According to rev-vdW-DF2 with spin-orbit coupling, a 5-layer stack of MoS2 in AbA BcB CaC AcA CaC stacking (sites lettered from the bottom, anions in capitals) (remark: not checked against measurements) has a valence band maximum relative to the vacuum above (at Γ) of -5.554 eV, a share of the valence band maximum on layer 1 from the bottom of 3 %, a share of the valence band maximum on layer 2 from the bottom of 20 %, a share of the valence band maximum on layer 3 from the bottom of 40 %, a share of the valence band maximum on layer 4 from the bottom of 30 % and a share of the valence band maximum on layer 5 from the bottom of 7 %.

According to DFT-LDA, a 5-layer stack of WS2 in AbA CaC AbA BcB CbC stacking (sites lettered from the bottom, anions in capitals) (remark: not checked against measurements) has a valence band maximum relative to the vacuum above of -5.336 eV and a conduction band minimum relative to the vacuum above of -4.402 eV.

At the rev-vdW-DF2 level, 7-layer MoSe2 with AbA BcB CaC AbA BcB CaC AbA stacking (sites lettered from the bottom, anions in capitals) (remark: not checked against measurements) shows a valence band maximum relative to the vacuum above of -5.302 eV and a conduction band minimum relative to the vacuum above of -4.553 eV.

According to r2SCAN+rVV10, a bilayer of α-In2Se3-type Ga2S3 (fourfold side down) in AbBcA BcCaB stacking (sites lettered from the bottom, anions in capitals) (remark: not checked against measurements) has a valence band maximum relative to the vacuum above (at 0.31 of the way from Γ to M) of -7.159 eV, a share of the valence band maximum on layer 1 from the bottom of 0.00 %, a share of the valence band maximum on layer 2 from the bottom of 100 %, a conduction band minimum relative to the vacuum above (at M) of -6.522 eV, a share of the conduction band minimum on layer 1 from the bottom of 98 % and a share of the conduction band minimum on layer 2 from the bottom of 2 %.

At the rev-vdW-DF2 level, a stack of α-In2Se3 (fourfold side down), α-In2Se3 (fourfold side up) and α-In2Se3 (fourfold side down) (bottom to top) in AbBcA BcAaB AbBcA stacking (sites lettered from the bottom, anions in capitals) (remark: not checked against measurements) shows a valence band maximum relative to the vacuum above of -6.397 eV and a conduction band minimum relative to the vacuum above of -6.075 eV.

At the r2SCAN+rVV10 level, a 5-layer stack of WSe2 in AbA BcB CaC AbA BaB stacking (sites lettered from the bottom, anions in capitals) (remark: not checked against measurements) shows a valence band maximum relative to the vacuum above (at Γ) of -5.103 eV, a share of the valence band maximum on layer 1 from the bottom of 1 %, a share of the valence band maximum on layer 2 from the bottom of 10 %, a share of the valence band maximum on layer 3 from the bottom of 33 %, a share of the valence band maximum on layer 4 from the bottom of 43 % and a share of the valence band maximum on layer 5 from the bottom of 12 %.

According to HSE06 on r2SCAN+rVV10 geometries, a 4-layer stack of BN in Ab Bc Ca Ac stacking (sites lettered from the bottom, anions in capitals) (remark: not checked against measurements) has a valence band maximum relative to the vacuum above (at K) of -6.393 eV, a share of the valence band maximum on layer 1 from the bottom of 100 %, a share of the valence band maximum on layer 2 from the bottom of 0.00 %, a share of the valence band maximum on layer 3 from the bottom of 0.00 %, a share of the valence band maximum on layer 4 from the bottom of 0.00 % and a conduction band minimum relative to the vacuum above (at M) of -0.982 eV.

According to optB86b-vdW, a 4-layer stack of InSe in AbbA BccB AbbA BccB stacking (sites lettered from the bottom, anions in capitals) (remark: not checked against measurements) has a valence band maximum relative to the vacuum above of -5.606 eV and a conduction band minimum relative to the vacuum above of -4.935 eV.

At the r2SCAN+rVV10 level, an antiparallel two-layer stack with H-MoTe2 below, PtS2 above and atomic planes ordered AbA BaC from the bottom up (sites lettered from the bottom, anions in capitals, strained to a common lattice) (remark: not checked against measurements) shows a valence band maximum relative to the vacuum above (at K) of -5.346 eV, a share of the valence band maximum on layer 1 from the bottom of 99 %, a share of the valence band maximum on layer 2 from the bottom of 1 %, a conduction band minimum relative to the vacuum above (at 0.70 of the way from Γ to K) of -4.676 eV, a share of the conduction band minimum on layer 1 from the bottom of 7 % and a share of the conduction band minimum on layer 2 from the bottom of 93 %.